- wurtzite aluminum nitride in P6₃mc, complex of zirconium incorporated on the aluminum sublattice and a native nitrogen interstitial (Zr_Al–Nᵢ), ground-state structure at each charge state q: hybrid DFT (HSE06) (remark: not checked against measurements) change in charged-state formation energy at EF = VBM, q = -2, hydrostatic ΔV/V = -1.5% 353 meV, change in charged-state formation energy at EF = VBM, q = -2, hydrostatic ΔV/V = +1.5% -346 meV, strain-induced shift in formation energy under -2% in-plane biaxial strain on (001), q = -2, EF = E_VBM 1292 meV, strain-induced shift in formation energy under +2% in-plane biaxial strain on (001), q = -2, EF = E_VBM -1325 meV, formation enthalpy change of the defect in charge state -2 with uniaxial loading along [100] to -1% strain, preferred orientation, Fermi energy at the valence-band edge 188 meV, formation enthalpy change of the defect in charge state -2 with uniaxial loading along [100] to +1% strain, preferred orientation, Fermi energy at the valence-band edge -268 meV
- monoclinic HfO2 in P21/c, Ba on Hf's site next to Ba on Hf's site, in its lowest form at each charge: hybrid DFT (HSE06) (remark: not checked against measurements) change in charged-state formation energy at EF = VBM, q = -4, hydrostatic ΔV/V = -1.5% 436 meV, change in charged-state formation energy at EF = VBM, q = -4, hydrostatic ΔV/V = +1.5% -415 meV, strain-induced shift in formation energy under -2% in-plane biaxial strain on (001), q = -4, EF = E_VBM 1824 meV, strain-induced shift in formation energy under +2% in-plane biaxial strain on (001), q = -4, EF = E_VBM -1642 meV, change in defect formation energy at -1% strain under uniaxial stress along [100], charge state -4, Fermi level at the VBM 217 meV, change in defect formation energy at +1% strain under uniaxial stress along [100], charge state -4, Fermi level at the VBM -232 meV
- alpha-germanium, substitutional palladium dopant (PdGe), ground-state structure at each charge state q: hybrid DFT (HSE06) change in charged-state formation energy at EF = VBM, q = +1, hydrostatic ΔV/V = -1.5% -5 meV, change in charged-state formation energy at EF = VBM, q = +1, hydrostatic ΔV/V = +1.5% 3 meV, formation enthalpy change of the defect in charge state +1 with uniaxial loading along [110] to +1% strain, preferred orientation, Fermi energy at the valence-band edge -17 meV
- α-alumina, complex of silicon incorporated on the aluminum sublattice and zirconium incorporated on the aluminum sublattice (SiAl–ZrAl), ground-state structure at each charge state q: hybrid DFT (HSE06) (remark: not checked against measurements) change in charged-state formation energy at EF = VBM, q = -2, hydrostatic ΔV/V = -1.5% 646 meV, change in charged-state formation energy at EF = VBM, q = -2, hydrostatic ΔV/V = +1.5% -640 meV, strain-induced shift in formation energy under -2% in-plane biaxial strain on (001), q = -2, EF = E_VBM 1713 meV, strain-induced shift in formation energy under +2% in-plane biaxial strain on (001), q = -2, EF = E_VBM -2091 meV, formation enthalpy change of the defect in charge state -2 with uniaxial loading along [100] to -1% strain, preferred orientation, Fermi energy at the valence-band edge 290 meV, formation enthalpy change of the defect in charge state -2 with uniaxial loading along [100] to +1% strain, preferred orientation, Fermi energy at the valence-band edge -378 meV
- C in Fd-3m, Mg on C's site next to Mg on C's site, in its lowest form at each charge: hybrid DFT (HSE06) change in charged-state formation energy at EF = VBM, q = -2, hydrostatic ΔV/V = -1.5% 790 meV, change in charged-state formation energy at EF = VBM, q = -2, hydrostatic ΔV/V = +1.5% -779 meV, ΔEf at -2% biaxial strain in the (001) plane, lowest-energy defect orientation, q = -2, EF = E_VBM 1548 meV, ΔEf at +2% biaxial strain in the (001) plane, lowest-energy defect orientation, q = -2, EF = E_VBM -2349 meV, formation enthalpy change of the defect in charge state -2 with uniaxial loading along [110] to -1% strain, preferred orientation, Fermi energy at the valence-band edge 201 meV, formation enthalpy change of the defect in charge state -2 with uniaxial loading along [110] to +1% strain, preferred orientation, Fermi energy at the valence-band edge -730 meV
- ordered Hf₀.₅Zr₀.₅O₂ in Pc, complex of scandium incorporated on the hafnium sublattice and yttrium incorporated on the hafnium sublattice (ScHf–YHf), ordered phase of the alloy, minimum-energy defect configuration at each q: hybrid DFT (HSE06) (remark: not checked against measurements) ΔEf (q = 0) at a hydrostatic volume change ΔV/V0 = -1.5% 246 meV, ΔEf (q = 0) at a hydrostatic volume change ΔV/V0 = +1.5% -246 meV, change in defect formation energy at -2% biaxial strain in the (001) plane for charge state 0 311 meV, change in defect formation energy at +2% biaxial strain in the (001) plane for charge state 0 -335 meV, change in defect formation energy at -1% strain under uniaxial stress along [100], charge state 0 4 meV, change in defect formation energy at +1% strain under uniaxial stress along [100], charge state 0 -10 meV
- zinc-blende GaAs in F-43m, Si on Ga's site next to Zn on Ga's site, in its lowest form at each charge: hybrid DFT (HSE06) ΔEf (q = 0) at a hydrostatic volume change ΔV/V0 = -1.5% -30 meV, ΔEf (q = 0) at a hydrostatic volume change ΔV/V0 = +1.5% 28 meV, strain-induced change in formation energy of the defect in charge state 0, most favourable orientation, (001) biaxial strain of -2% -52 meV, strain-induced change in formation energy of the defect in charge state 0, most favourable orientation, (001) biaxial strain of +2% 34 meV, strain-induced shift in formation energy for the lowest-energy defect orientation, uniaxial stress along [110], -1% strain, q = 0 -12 meV, strain-induced shift in formation energy for the lowest-energy defect orientation, uniaxial stress along [110], +1% strain, q = 0 8 meV
- wurtzite zinc oxide, complex of copper incorporated on the zinc sublattice and tin incorporated on the zinc sublattice (CuZn–SnZn), ground-state structure at each charge state q: hybrid DFT (HSE06) (remark: not checked against measurements) change in charged-state formation energy at EF = VBM, q = +1, hydrostatic ΔV/V = -1.5% 164 meV, change in charged-state formation energy at EF = VBM, q = +1, hydrostatic ΔV/V = +1.5% -174 meV, strain-induced shift in formation energy under -2% in-plane biaxial strain on (001), q = +1, EF = E_VBM 412 meV, strain-induced shift in formation energy under +2% in-plane biaxial strain on (001), q = +1, EF = E_VBM -444 meV, formation enthalpy change of the defect in charge state +1 with uniaxial loading along [100] to -1% strain, preferred orientation, Fermi energy at the valence-band edge 68 meV, formation enthalpy change of the defect in charge state +1 with uniaxial loading along [100] to +1% strain, preferred orientation, Fermi energy at the valence-band edge -58 meV
- diamond cubic silicon, complex of a substitutional platinum dopant and the oxygen interstitial (Pt_Si–Oᵢ), ground-state structure at each charge state q: hybrid DFT (HSE06) change in charged-state formation energy at EF = VBM, q = +1, hydrostatic ΔV/V = -1.5% 102 meV, change in charged-state formation energy at EF = VBM, q = +1, hydrostatic ΔV/V = +1.5% -98 meV, formation enthalpy change of the defect in charge state +1 with uniaxial loading along [110] to +1% strain, preferred orientation, Fermi energy at the valence-band edge -90 meV
- monoclinic ZrO2 in P21/c, Y on Zr's site next to interstitial H, in its lowest form at each charge: hybrid DFT (HSE06) (remark: the pair may not be bound; not checked against measurements) change in charged-state formation energy at EF = VBM, q = -2, hydrostatic ΔV/V = -1.5% 243 meV, change in charged-state formation energy at EF = VBM, q = -2, hydrostatic ΔV/V = +1.5% -195 meV, strain-induced shift in formation energy under -2% in-plane biaxial strain on (001), q = -2, EF = E_VBM 447 meV, strain-induced shift in formation energy under +2% in-plane biaxial strain on (001), q = -2, EF = E_VBM -370 meV, change in defect formation energy at -1% strain under uniaxial stress along [100], charge state -2, Fermi level at the VBM 157 meV, change in defect formation energy at +1% strain under uniaxial stress along [100], charge state -2, Fermi level at the VBM -149 meV
- alpha-quartz silica in P3₂21, complex of gallium incorporated on the silicon sublattice and the copper interstitial (Ga_Si–Cuᵢ), ground-state structure at each charge state q: hybrid DFT (HSE06) (remark: the supercell may bias an open shell's anisotropy; not checked against measurements) change in charged-state formation energy at EF = VBM, q = +1, hydrostatic ΔV/V = -1.5% 44 meV, change in charged-state formation energy at EF = VBM, q = +1, hydrostatic ΔV/V = +1.5% -34 meV, strain-induced shift in formation energy under -2% in-plane biaxial strain on (001), q = +1, EF = E_VBM 178 meV, strain-induced shift in formation energy under +2% in-plane biaxial strain on (001), q = +1, EF = E_VBM -130 meV, formation enthalpy change of the defect in charge state +1 with uniaxial loading along [100] to -1% strain, preferred orientation, Fermi energy at the valence-band edge 16 meV, formation enthalpy change of the defect in charge state +1 with uniaxial loading along [100] to +1% strain, preferred orientation, Fermi energy at the valence-band edge -69 meV
- 4H-SiC in P63mc, Cl on C's site next to N on C's site, in its lowest form at each charge: hybrid DFT (HSE06) (remark: not checked against measurements) change in charged-state formation energy at EF = VBM, q = +1, hydrostatic ΔV/V = -1.5% 270 meV, change in charged-state formation energy at EF = VBM, q = +1, hydrostatic ΔV/V = +1.5% -267 meV, strain-induced shift in formation energy under -2% in-plane biaxial strain on (001), q = +1, EF = E_VBM 714 meV, strain-induced shift in formation energy under +2% in-plane biaxial strain on (001), q = +1, EF = E_VBM -623 meV, formation enthalpy change of the defect in charge state +1 with uniaxial loading along [100] to -1% strain, preferred orientation, Fermi energy at the valence-band edge 121 meV, formation enthalpy change of the defect in charge state +1 with uniaxial loading along [100] to +1% strain, preferred orientation, Fermi energy at the valence-band edge -231 meV